Calculated properties

When Cr(110) deposited on LiNbO₃(112̄0) is calculated with r2SCAN+rVV10 with HSE06 band edges, the electron Schottky barrier is 0.817 eV.

When trigonal Ge₂Sb₂Te₅(0001) with a CsCl-type NdZn(110) overlayer is calculated with r2SCAN+rVV10 with HSE06 band edges (remark: this method failed a lab check: a barrier's change between two metals on one substrate; 4f levels left out), the electron Schottky barrier is 0.0755 eV and the hole Schottky barrier is 0.257 eV.

We ran r2SCAN+rVV10 with HSE06 band edges on the 1L BiOCl/NiTe₂ interface (remark: this method failed a lab check: a barrier's change between two contacts, against spectra) and found that its hole Schottky barrier is 3.52 eV.

We ran r2SCAN+rVV10 with HSE06 band edges on stannite Cu₂CdGeTe₄(001) with a hexagonal WB₂(0001) overlayer (remark: this method failed a lab check: a barrier's change between two metals on one substrate) and found that its electron Schottky barrier is 0.373 eV and its hole Schottky barrier is 0.152 eV.

We ran r2SCAN+rVV10 on hexagonal CdSe(0001)A/cubic Mg₂Ge(111) and found that its work per unit area to separate the interface into two free surfaces is 1.10 J/m^2, its shortest interatomic distance across the interface is 2.59 angstrom and its interface dipole (ID) is 1.33 eV.

We ran DFT-r2SCAN on Hf₂Sn (space group P6₃/mmc) and found that its density is 12.35 g/cc, its energy above the convex hull of competing phases is 65 meV/atom, its cohesive energy is 5.65 eV/atom and its DOS(EF) is 0.30 per eV per atom.

We ran r2SCAN+rVV10 on Fm-3m TiC(100) on Im-3m V(100), fit 2 and found that its work per unit area to separate the interface into two free surfaces is 3.62 J/m^2, its shortest interatomic distance across the interface is 2.08 angstrom and its work function difference (TiC minus V) is 0.703 eV.

When ThTe (space group Pm-3m) (partner: MgO(001), face: (1 0 0)) is calculated with DFT-r2SCAN, the work of adhesion to MgO(001) (r2SCAN) is 0.48 J/m^2.

When Fm-3m PbTe(100) on Pm-3m PbTiO3(100) is calculated with r2SCAN+rVV10, the work per unit area to separate the interface into two free surfaces is 0.516 J/m^2, the shortest interatomic distance across the interface is 2.72 angstrom and the interface dipole (ID) is 0.340 eV.

We ran DFT-r2SCAN on Mo3Si on GaAs(110) and found that its interface energy per unit area is 1.59 J/m^2.

When monoclinic Lu₂WO₆(001)/tetragonal CuGaS₂(110) is calculated with r2SCAN+rVV10, the work per unit area to separate the interface into two free surfaces is 1.31 J/m^2, the shortest interatomic distance across the interface is 1.82 angstrom and the interface dipole (ID) is -0.904 eV.

We ran r2SCAN+rVV10 with HSE06 band edges on Pnma SrIn2O4(100) on P63/mmc InGaO3(0001) and found that its valence band discontinuity ΔEv (positive if higher in SrIn₂O₄) is -0.0392 eV and its conduction band discontinuity ΔEc (positive if higher in SrIn₂O₄) is 0.152 eV.